DFT-PBEsol run on monoclinic SrCsI₃ (space group Cm) finished: mean atomic volume = 51.7 Å³/atom
SCAN run on rhombohedral B₅N₃As₂ (space group R3m) finished: electronic density of states near the Fermi level (within about 0.2 eV) = 0.077 states/eV per atom